Calculated properties

Q: What does rev-vdW-DF2 give for Ir(cod)Cp adsorbed on Ir(211) precovered with 7.7 NH per nm² (1.82 nm² cell, cod: 1,5-cyclooctadiene)?
A: The minimum Ir-Ir bond length between adsorbate and surface is 2.64 Å, the closest C(ads)–Ir(surf) contact is 2.11 Å, the longest iridium-carbon bond length in the adsorbate is 2.23 Å and the maximum C-C bond length within the adsorbate is 1.55 Å.